With r²SCAN+rVV10, we obtain for the band of the rock of CH2 bonded to C and Mo (one mode per cell) at the reacting site after the step O-MoCl4* + AlEt3 → O-MoEtCl3* + AlEt2Cl (earlier: MoCl5 binds at O-H and loses Cl as HCl) on α-cristobalite SiO2(101) surface with 4.9 single silanol groups per nm² (1.6 nm² cell) (remark: not checked against measurements; the product may have lower forms) an infrared intensity I_⊥ (per cell, field perpendicular to the surface plane) of 0.0 km/mol. With PBEsol, we obtain for the band of the bend of CH bonded to two C and Hf (mixed with the C-C stretch of CH bonded to two C and Hf; the highest in wavenumber of 6 such; one mode per cell) at the reacting site after the step Si-H* + Hf(MeCp)2Me(OMe) → Si-Hf(MeCp)2(OMe)* + CH4 on H/Si(100)-(2×1) at 1 ML coverage (one H on each dimerized Si) (1.2 nm² cell) (remark: not checked against measurements; the product may have lower forms; rough, from few k-points) an in-plane IR intensity per cell (x + y) of 5.6 km/mol. With PBEsol, we obtain for the band of the Ga-O stretch of OH bonded to Ga (mixed with the Al-C stretch of CH3 bonded to Al; the higher in wavenumber of 2 such; 2 modes per cell) at the reacting site after the step O-H* + O-AlMe2* → (O)2AlMe* + CH4 (earlier: AlMe3 monomer binds at O-H and loses Me as CH4) on amorphous InGaZnO4 with 6.9 OH per nm² (1.2 nm² cell) (remark: not checked against measurements; one small patch, and a learned potential made the glass; another conformer than in r2SCAN+rVV10; the product may have lower forms) an infrared intensity I_⊥ (per cell, field perpendicular to the surface plane) of 26 km/mol. With PBEsol, we obtain for the band of the rock of CH3 bonded to C (mixed with the rock of CH3 bonded to N; C-C stretch of CH3 bonded to C; the highest in wavenumber of 3 such; 5 modes per cell) at the reacting site after the step Hf(NEtMe)4 → Hf(NEtMe)3* + NEtMe* on p(2×2) buckled-dimer reconstruction of clean Ge(100) (1.3 nm² cell) (remark: not checked against measurements; another conformer than in r2SCAN+rVV10; the product may have lower forms; rough, from few k-points) an in-plane IR intensity per cell (x + y) of 100 km/mol. Calculations on the band of the bend of IrH bonded to 9 Ir (the lower in wavenumber of 2 such; one mode per cell) at the reacting site before the step Et* + H* → C2H6 (earlier: C2H6 dissociates at a bond to H) on adsorbate-free Ir(111) (1.0 nm² cell) with PBEsol (remark: not checked against measurements) yield an infrared intensity I_⊥ (per cell, field perpendicular to the surface plane) of 0.0 km/mol. With r²SCAN+rVV10, we obtain for the band of the antisymmetric Ga-N stretch of N bonded to three Ga and Hf (mixed with the symmetric Hf-N stretch of N bonded to three Ga and Hf; the highest in wavenumber of 3 such; one mode per cell) at the reacting site after the step Hf(NMe2)4 → Hf(NMe2)3* + NMe2* on bare GaN(10-10) (1.0 nm² cell) (remark: not checked against measurements; the product may have lower forms) an infrared intensity I_⊥ (per cell, field perpendicular to the surface plane) of 36 km/mol. With r²SCAN+rVV10, we obtain for the band of the O-H stretch of hydrogen-bonded OH bonded to Si (the 2nd highest in wavenumber of 3 such; one mode per cell) at the reacting site after the step O-H* + Hf(NMe2)4 → O-Hf(NMe2)3* + HNMe2 on 4H-SiC(0001), with one OH on each top Si atom (1.0 nm² cell) (remark: not checked against measurements; an idealized termination; the product may have lower forms) an infrared intensity I_⊥ (per cell, field perpendicular to the surface plane) of 170 km/mol. Calculations on the band of the antisymmetric N-H stretch of weakly hydrogen-bonded NH2 bonded to Hf and Si (the lower in wavenumber of 2 such; one mode per cell) at the reacting site after the step N-HfCl2(NH2)* + NH3 → N-HfCl(NH2)2* + HCl (earlier: HfCl4 binds at N-H and loses Cl as HCl, then NH3 replaces the grafted group's Cl with NH2, releasing HCl) on β-Si3N4(0001) with 6.0 NH2 and 6.0 NH per nm² (1.5 nm² cell) with rev-vdW-DF2 (remark: not checked against measurements; the product may have lower forms) yield an infrared intensity I_⊥ (per cell, field perpendicular to the surface plane) of 10 km/mol. Calculations on the band of the in-plane vibration of H bonded to three Mo (mixed with the up-and-down vibration of H bonded to three Mo; the higher in wavenumber of 2 such; one mode per cell) at the reacting site after the step NH3 → NH2* + H* (NH3 dissociates at a bond to H) on Mo(110)-(2×1)-O with O in threefold hollows at half-monolayer coverage (1.1 nm² cell) with rev-vdW-DF2 (remark: not checked against measurements; the product may have lower forms) yield an infrared intensity I_⊥ (per cell, field perpendicular to the surface plane) of 0.9 km/mol. With PBEsol, we obtain for the band of the antisymmetric Hf-O stretch of O bonded to Hf and Zr (mixed with the Zr-O stretch of O bonded to Hf and Zr; antisymmetric Zr-O stretch of O bonded to Hf and three Zr; 2 modes per cell) at the reacting site after the step O-H* + O-HfCl3* → (O)2HfCl2* + HCl (earlier: HfCl4 binds at O-H and loses Cl as HCl) on hydroxylated m-ZrO2(-111) with 4.5 bridging OH/nm² (1.3 nm² cell) (remark: not checked against measurements; the product may have lower forms; less sure, as it couples to atoms that were held; rough, from few k-points) an in-plane IR intensity per cell (x + y) of 920 km/mol. Calculations on the band of the antisymmetric Sn-O stretch of O bonded to Hf and three Sn (the higher in wavenumber of 2 such; one mode per cell) at the reacting site after the step HfCl4 → HfCl3* + Cl* on bare rutile SnO2(110) (1.3 nm² cell) with PBEsol (remark: not checked against measurements; the product may have lower forms; less sure, as it couples to atoms that were held) yield an infrared intensity I_⊥ (per cell, field perpendicular to the surface plane) of 17 km/mol. With rev-vdW-DF2, we obtain for the band of the symmetric N-C stretch of CH3 bonded to N (one mode per cell) at the reacting site before the step NMe2* → MeN=CH2* + H* (earlier: NMe2 is adsorbed alone) on bare Ru(0001) (1.0 nm² cell) (remark: not checked against measurements) an infrared intensity I_⊥ (per cell, field perpendicular to the surface plane) of 5.1 km/mol. With r²SCAN+rVV10, we obtain for the band of the symmetric Si-C stretch of CH3 bonded to Si (one mode per cell) at the reacting site before the step O-H* + O-SiMe2(NMe2)* → (O)2SiMe2* + HNMe2 (earlier: SiMe2(NMe2)2 binds at O-H and loses NMe2 as HNMe2) on hydroxylated α-Al2O3(0001), with 15.3 bridging OH per nm² (1.4 nm² cell) (remark: not checked against measurements) an infrared intensity I_⊥ (per cell, field perpendicular to the surface plane) of 0.1 km/mol. With r²SCAN+rVV10, we obtain for the band of the symmetric N-H stretch of weakly hydrogen-bonded NH2 bonded to Al (2 modes per cell) at the reacting site before the step N-H* + N-Hf(NH2)3* → (N)2Hf(NH2)2* + NH3 (earlier: HfCl4 binds at N-H and loses Cl as HCl, then NH3 replaces the grafted group's Cl with NH2, releasing HCl (three times)) on AlN(10-10) fully covered with Al–NH2 and N–H groups (one adsorbate per top-layer Al or N) (0.9 nm² cell) (remark: not checked against measurements) an infrared intensity I_⊥ (per cell, field perpendicular to the surface plane) of 13 km/mol. With rev-vdW-DF2, we obtain for the band of the bend of OH bonded to three Zn (mixed with the bend of OH bonded to Mo and Zn; Mo-O stretch of OH bonded to Mo and Zn; the lower in wavenumber of 2 such; one mode per cell) at the reacting site after the step O-H* + MoO2Cl2 → O-MoO2Cl* + HCl on hydroxylated wurtzite ZnO(0001), with 5.6 bridging OH per nm² (1.1 nm² cell) (remark: not checked against measurements; the slab has an unscreened polarization field; the product may have lower forms) an infrared intensity I_⊥ (per cell, field perpendicular to the surface plane) of 1.7 km/mol. With r²SCAN+rVV10, we obtain for the band of the bend of OH bonded to three Y (the lower in wavenumber of 2 such; 2 modes per cell) at the reacting site before the step O-H* + MoO2Cl2 → O-MoO2Cl* + HCl on hydroxylated bixbyite Y2O3(111), with 3.1 bridging OH per nm² (1.9 nm² cell) (remark: not checked against measurements) an infrared intensity I_⊥ (per cell, field perpendicular to the surface plane) of 2.2 km/mol. With rev-vdW-DF2, we obtain for the band of the bend of OH bonded to two Hf (the higher in wavenumber of 2 such; one mode per cell) at the reacting site after the step N-H* + SiMe3(NMe2) → N-SiMe3* + HNMe2 on aminated monoclinic HfO2(001) with 3.8 bridging NH2 and 3.8 bridging OH per nm² (1.1 nm² cell) (remark: not checked against measurements; the product may have lower forms) an infrared intensity I_⊥ (per cell, field perpendicular to the surface plane) of 0.2 km/mol.